Computed values

formula  space group  system  theory  remark  result  lab value
SbAl4N2As3  I-4m2  -  PET-MAD-S 1.6 (machine-learned potential)  -  volume 18 Å3/atom  -
Ba4SbAsBr2  I-4m2  -  r²SCAN  -  volume 41 Å3/atom  -
PbGe2SSe2  Imm2  under 2 GPa pressure  r2SCANh  -  strong optical absorption onset E_onset at 10 μm⁻¹ 1.550 eV; spectral reflectance at 589 nm 50.69 %; refractive index n (λ = 589 nm) 5.306; optical constant k at λ = 589 nm 1.812; refractive index n (λ = 193 nm) 1.065; optical constant k at λ = 193 nm 2.111  -
CaLa2GeO6  R-3  -  MACE-MPA-0 (machine-learned potential)  without LO-TO splitting  highest optical phonon frequency at Γ 610 cm^-1  -
InAl3Sb2As2  R3m  -2.25% biaxial strain in the (0001) plane  MACE-MPA-0 (machine-learned potential)  -  E_strained − E_unstrained 8.979 meV/atom; mean in-plane normal stress in the tension-positive convention -2.352 GPa  -
Au5SnAs2  Immm  -  MACE-MPA-0 (machine-learned potential)  doubtful: it relaxed to a cell whose proportions differ from the given one's by over 8%  GH 9.50 GPa; modulus of elasticity (Hill average) 27.49 GPa; VRH Poisson's ratio 0.447; polycrystalline longitudinal sound velocity 2.796 km s⁻¹; polycrystalline transverse sound velocity 0.866 km s⁻¹; elastic Debye temperature θD 107.3 K  -
SnSe  P63mc  -  r2SCAN+rVV10  -  GH 16.86 GPa; modulus of elasticity (Hill average) 42.37 GPa; C11 78.55 GPa; C12 31.40 GPa; C13 13.47 GPa  SnSe (Pnma): shear modulus 9.7 GPa (ultrasonic pulse echo), Young's modulus 26.4 GPa (ultrasonic pulse echo)
NbAg3  Fm-3m  -  WC  -  volume 17 Å3/atom  -
MnCo2Tl3  P4/mmm  -  MACE-MPA-0 (machine-learned potential)  -  K0 84 GPa  -
BiAsSe3  P21/m  -  r²SCAN  -  computed smallest valence-to-conduction band gap at the same k-point 0.936 eV  -
C6Cl4S4  P21/c  -  PET-MAD-S 1.6+D3(BJ) (machine-learned potential)  without LO-TO splitting  highest optical phonon frequency at Γ 1547 cm^-1  -
Ti5Ga  Cmmm  -  GGA-PBEsol  -  electronic DOS in a window of about ±0.2 eV centered on the Fermi energy 1.248 states/eV per atom  -